compound & case & theory & remark & desorption energy of the etching product [eV] \\
\hline
chlorinated monoclinic HfO2(-111), with 9.2 Cl per nm² & reaction Hf(THF)2* + 4 Cl* → Hf vacancy + HfCl4(THF)2(g) at a top Hf atom (originally bonded to 4 O and 3 Cl), 1.31 nm² cell & ωB97M-V//r2SCAN+rVV10 & not checked against measurements; a state may be metastable; crowded by its periodic images; includes the strain of a crowded layer; may include a rearrangement of the surface & 1.96 \\
δ-phase ZnCl$_{2}$(100) & reaction Zn(HCOO)* + Cl* → Zn vacancy + ZnCl(HCOO)(g) at a top Zn atom (originally bonded to 4 Cl), 1.82 nm² surface cell & r2SCAN+rVV10 & not checked against measurements & 2.88 \\
α-AlF$_{3}$(11$\bar{2}$0) & reaction Al(hfac)2* + F* → Al vacancy + AlF(hfac)2(g) at a top Al atom (originally bonded to 5 F), 1.39 nm² surface cell & ωB97M-V//r2SCAN+rVV10 & not checked against measurements; a state may be metastable & 4.90 \\
(10$\bar{1}$4) facet of MgCl$_{2}$ & reaction Mg* + 2 Cl* → Mg vacancy + MgCl2(g) at a top Mg atom (originally bonded to 5 Cl), 1.56 nm² surface cell & RPBE//r2SCAN+rVV10 & not checked against measurements & 1.98 \\